First-principles data

## EuY2Cu2Al7 (space group R-3m)
r2SCAN results
states at the Fermi level per eV per atom of its element (Eu 5d): 0.54
states at the Fermi level per eV per atom of its element (Eu 4f): 1.05
states at the Fermi level per eV per atom of its element (Y 4d): 0.96
states at the Fermi level per eV per atom of its element (Cu 3d): 0.072
states at the Fermi level per eV per atom of its element (Al 3p): 0.26

## Y8IrGa2 (space group C2/m)
r2SCAN results
width of hyperbolic range: 0.00 eV
mean interband ε2 from 800 to 2500 nm: 35